Within DFT (r2SCAN), Zr-site Lu (6-fold site) in hexagonal zirconium(II) oxide (space group #189) (1/18 substitution) is found to have a substitution energy E$_{sub}$ of -0.42 eV.
Ga-site Cd (site 3 of 4) in CaNi$_{4}$Ga$_{8}$ (space group #12) (1/16 substitution) was studied in DFT (LDA) (remark: doubtful: it includes the strain energy of another functional's geometry), where its substitution energy E$_{sub}$ equals 0.76 eV.
Ge-site vanadium in orthorhombic calcium metagermanate perovskite (1/8 substitution) was studied in DFT (PBEsol), where its substitution energy E$_{sub}$ equals -2.10 eV.
Within DFT (r2SCAN), Cu-site Sc in triclinic cupric tungstate (1/4 substitution) (remark: not the ground state) is found to have a substitution energy E$_{sub}$ of -7.67 eV.
Ge substituting for In in TaNb6In (space group Pm-3) (1 in 4) was studied in hybrid DFT (HSE06), where its substitution energy E$_{sub}$ equals -1.36 eV.
Y-site Sc (16-fold site) in Y$_{3}$Cu$_{7}$Zn$_{2}$ (space group #12) (1/9 substitution) was studied in hybrid DFT (HSE06) (remark: doubtful: it includes the strain energy of another functional's geometry), where its substitution energy E$_{sub}$ equals -0.06 eV.
In-site Sr in pyrochlore indium digermanate (1/8 substitution) was studied in mBEEF (remark: doubtful: it includes the strain energy of another functional's geometry), where its substitution energy E$_{sub}$ equals -1.18 eV.
Pt substituting for Ir in SrRu2IrGa4 (space group R-3m) (1 in 4) was studied in r²SCAN+rVV10+SOC (remark: doubtful: it includes the strain energy of another functional's geometry), where its substitution energy E$_{sub}$ equals -0.42 eV.
Within r²SCAN-L, Pd substituting for Ti in NiAs-type TiSe (space group P63/mmc) (1 in 18) (remark: doubtful: it includes the strain energy of another functional's geometry) is found to have a substitution energy E$_{sub}$ of 1.36 eV.
Within DFT (r2SCAN), Mg-site Li in Mg$_{2}$LaPt (space group #63) (1/12 substitution) is found to have a substitution energy E$_{sub}$ of 0.38 eV.
Within hybrid DFT (HSE06), N-site P in Ca$_{4}$Pd$_{2}$N (space group #139) (1/5 substitution) is found to have a substitution energy E$_{sub}$ of 0.70 eV.
Ti-site Na (3-fold site) in alpha-titanium aluminium carbide 312 (1/24 substitution) was studied in DFT (r2SCAN), where its substitution energy E$_{sub}$ equals 4.91 eV.
Within r²SCAN+rVV10, Co-site Ga (site 1 of 2) in Sc$_{4}$FeCo$_{3}$ (space group #139) (1/12 substitution) is found to have a substitution energy E$_{sub}$ of -0.63 eV.
Sn substituting for Bi (site 2 of 3) in AgBi3O4Br2 (space group Amm2) (1 in 9) was studied in DFT (PBEsol) (remark: doubtful: it relaxed to a cell whose proportions differ from the given one's by over 8%), where its substitution energy E$_{sub}$ equals 0.51 eV.
Ca-site Mg (15-fold site) in Ca$_{2}$Ni$_{12}$P$_{7}$ (space group #174) (1/4 substitution) was studied in MS-B86bl (remark: doubtful: it includes the strain energy of another functional's geometry), where its substitution energy E$_{sub}$ equals 1.10 eV.
Hf-site Zr (site 2 of 2) in SrHf$_{3}$As$_{4}$ (space group #194) (1/18 substitution) was studied in DFT (PBEsol), where its substitution energy E$_{sub}$ equals -0.30 eV.